formula, symmetry, method, average DOS within approximately ±0.2 eV of the Fermi level [states/eV per atom]
Zr2PtSi2, Immm, r²SCAN, 0.509
BaMgAg2In, I-4m2, r2SCAN+SOC, 0.550